Computed values

Sn3PbI8 (space group P-3m1, No. 164) by PBE+D3(BJ) → volume 40.6 Å³ per atom
Zn2PI (space group R3m, No. 160), (11-20) facet, t_film = 6.0 Å by HSE06@PBE → theoretical smallest direct gap 2.924 eV
As4P3Br3 (space group Cm, No. 8), 2D slab, 1 monolayer by PBE+D3(BJ) → mean distance to the nearest neighbour 2.496 Å, height between the outermost atoms 4.221 Å, lattice constant a 3.602 Å, lattice constant b 24.07 Å
YScSi2O7 (space group C2), Al substituting for Si, 1 in 6 by DFT (PBEsol) → net spin moment of the cell 1 μB, largest spin moment on one atom 0.337 μB
ZrPtSi (space group F-43m, No. 216), neutral interstitial lithium, 24-atom simulation cell, with respect to the elemental phases by DFT (r2SCAN) (remark: doubtful: it includes the strain energy of another functional's geometry) → formation energy 0.90 eV
CrNiTe2 (space group Imm2, No. 44), (010) facet, t_film = 17.1 Å by DFT (PBE) → theoretical band gap 0.00 eV
InAl5N6 (space group P3m1, No. 156) by RPBE → theoretical widest gap near the Fermi level 1.660 eV, theoretical gap between filled and empty levels 1.660 eV
Li2AgAl (space group F-43m, No. 216), (110) facet, t_film = 6.6 Å by DFT (PBE) (remark: doubtful: it includes the strain energy of another functional's geometry) → surface energy 0.88 J/m²
LiBeIrCu (space group F-43m, No. 216), (110) facet, t_film = 5.9 Å by DFT (r2SCAN) (remark: doubtful: it includes the strain energy of another functional's geometry) → surface energy 1.52 J/m²
NaLiNb2O6 (space group R3, No. 146), neutral niobium-on-sodium antisite defect, supercell size: 40 atoms by DFT (r2SCAN) → theoretical widest gap near the Fermi level 2.542 eV, theoretical gap between filled and empty levels 0.000 eV
Ge2Si7C3 (space group Cm, No. 8), indium-for-germanium substitution (4-fold site), 1 in every 6 substituted by DFT (LDA) (remark: doubtful: it includes the strain energy of another functional's geometry) → substitution energy 1.15 eV
1T-HfSe2 by PET-OMat-S+D3(BJ) (machine-learned potential) → formation energy -1.34 eV per atom
TeO2, film, in (001) orientation,, thickness t ≈ 9 Å by PW91 → ionization energy 5.32 eV
WMo (space group Cmmm), (100) surface, 9.5 Å film by DFT (PBEsol) → work function 4.13 eV
MgCuCr4Se8 (space group F-43m, No. 216) by DFT (PBE) → density 5.189 g/cm³, mean distance to the nearest neighbour 2.502 Å, lattice constant a 10.59 Å, mean distance from Cu to its 4 nearest neighbours 2.446 Å, mean distance from Mg to its 4 nearest neighbours 2.530 Å
Fe, film, in (111) orientation,, thickness of about 7 Å, with substitution of the outermost Fe by Ni by DFT (PBEsol) → magnetic moment 2.16 μB per atom
Zr4CAs4 (space group I4/mmm, No. 139) by DFT (PBEsol) → formation energy -0.36 eV per atom
Ge2AsP, silicon-for-arsenic substitution (site 3 of 3) in a sheet, 16.7% Si-doped by DFT (LDA) (remark: doubtful) → ionization energy 5.47 eV
Ga3Sc2AlPN5 (space group P3, No. 143) by MACE-MPA-0 (machine-learned potential) → formation energy -0.95 eV per atom
Ge3Sn3N8 (space group R-3m, No. 166) by hybrid DFT (HSE06) → theoretical widest gap near the Fermi level 1.765 eV, theoretical gap between filled and empty levels 1.765 eV
Mo2SBr2 (space group Cmcm, No. 63), tellurium-for-bromine substitution (2-fold site), 1 in every 12 substituted by r2SCAN+rVV10 → net spin moment of the cell 1 μB, largest spin moment on one atom 0.362 μB
MgScSe2I (space group I-4m2) by DFT (PBEsol) → volume 28.9 Å³ per atom
AlBP2 (space group P-4m2, No. 115) by r2SCAN+D3(BJ) → highest zone-centre vibration of the computed cell 680.6 cm⁻¹
Cd3ZnSSe3 (space group Cm), (010) surface, 6.2 Å film by WC (remark: doubtful: it includes the strain energy of another functional's geometry) → surface energy 0.36 J/m²
LaYBi2Se4 (space group P4/mmm, No. 123) by PET-OMat-S (machine-learned potential) → volume 28.3 Å³ per atom
RuZnB4 (space group Pmm2, No. 25) by DFT (LDA) → density of states within about 0.4 eV of the Fermi level 0.371 states/eV per atom
Fe3PtPd4Ni4 (space group Pm, No. 6), silver-for-palladium substitution (next to 4 Fe, 2 Ni, 4 Pd and 2 Pt), 12.5% Ag-doped by DFT (PBE) → lattice constant a 5.410 Å, lattice constant b 3.665 Å, lattice constant c 8.497 Å, mean distance from the doped site to its 12 nearest neighbours 2.732 Å, change in volume per atom 0.707 %
GeSi5 (space group Imm2, No. 44) by DFT (PBEsol) → theoretical band gap 0.44 eV
CeRhAs (space group Pnma), (010) surface, 8.6 Å film by PET-OMat-S+D3(BJ) (machine-learned potential) → surface energy 1.66 J/m²
YSc4N5 (space group C2/m), (110) surface, 9.1 Å film by DFT (PBEsol) → theoretical smallest direct gap 0.838 eV
NiH, film, in (001) orientation,, thickness t ≈ 11 Å by DFT (PBEsol) → work function 4.93 eV
Fe3Co2Ni (space group P4/mmm, No. 123), platinum-for-nickel substitution, 11.1% Pt-doped by DFT (PBE) → density of states within about 0.4 eV of the Fermi level 0.915 states/eV per atom, spin polarisation near the Fermi level -66.77 %, net spin moment of the cell 113.3 μB, largest spin moment on one atom 2.832 μB